DFT results

LAK run on V2Nb3N5 in Amm2, #38 finished: density of states within about 0.2 eV of the Fermi level = 0.090 states/eV per atom
DFT (PBE) run on ZrHfO4 in Cmmm, #65 (remark: doubtful: it includes the strain energy of another functional's geometry) finished: formation energy = -3.47 eV/atom
rigid-ion Morse (force field) run on ZrGeO4 in R-3m, #166 finished: shear modulus (Hill average) = 16.22 GPa, Young's modulus (Hill average) = 46.20 GPa, elastic constant C11 = 131.1 GPa, elastic constant C12 = 91.30 GPa, elastic constant C13 = 82.10 GPa, elastic constant C33 = 138.8 GPa
DFT (PBE) run on VTi3Si8 in C222, #21 finished: density of states within about 0.4 eV of the Fermi level = 0.318 states/eV per atom
PBEsol+SOC run on SiGe in I-4m2, #119 finished: formation energy = 0.23 eV/atom
GFN1-xTB (tight binding) run on NbW3S8 in Pmm2, -1% biaxial strain in the (010) plane finished: density of states within about 0.4 eV of the Fermi level = 0.305 states/eV per atom, energy relative to the unstrained cell = 2.039 meV/atom, mean in-plane stress, positive in tension = -2.162 GPa
HSE06 hybrid DFT run on Bi4O3Te3, 2D sheet finished: ionization energy = 5.63 eV
rev-vdW-DF2 run on PbSiPAs in R3m, #160, at a pressure of 4 GPa finished: mean Fermi velocity = 10.42 10⁵ m/s
DFT (PBEsol) run on SnGeSSe, 2D sheet, strained +4% along both in-plane axes finished: energy relative to the unstrained cell = 20.95 meV/atom, mean in-plane stress, positive in tension = 1.775 N/m
WC run on V3Ti4N7 in C2/m, #12, under uniaxial strain of +2% in the [100] direction finished: density of states within about 0.4 eV of the Fermi level = 0.506 states/eV per atom
MACE-MPA-0 (machine-learned potential) run on Cu2HgSnO4 in I-42m (remark: doubtful: it relaxed to a cell whose proportions differ from the given one's by over 8%; without LO-TO splitting) finished: highest zone-center phonon frequency = 473 cm-1
DFT (PBEsol) run on TaSi2C3 in P3m1, #156, +1% biaxial (0001) strain at constant perpendicular cell length finished: density of states within about 0.2 eV of the Fermi level = 0.384 states/eV per atom, energy relative to the unstrained cell = 3.685 meV/atom, mean in-plane stress, positive in tension = 5.144 GPa
DFT (PBE) run on FeNaAs in P4/nmm, #129, under uniaxial strain of -2% in the [001] direction (remark: doubtful) finished: mean transverse strain = 0.412 %
DFT (PBE) run on SnSi2O6 in C2, #5, at a pressure of 9 GPa finished: longest distance from Si to its first shell of neighbours = 1.645 Å, change in volume = -19.02 %
r2SCAN meta-GGA run on TaNbVC2 in R3m finished: calculated band gap = 0.00 eV
rigid-ion Morse (force field) run on ZnLi6O4 in P42/nmc, #137 finished: volume = 9.1 Å³/atom